Simulation summary

- AlP3Si (Pnma), temperature: 300 K: DFT-r2SCAN median mean free path of heat carriers 57 nm, κ-weighted median phonon speed 4.3 km s⁻¹, median phonon lifetime (heat-carrying modes) 12 ps
- GaO3Pr (Pnma), temperature: 300 K: DFT-r2SCAN median mean free path of heat carriers 44 nm, κ-weighted median phonon speed 3.0 km s⁻¹, median phonon lifetime (heat-carrying modes) 13 ps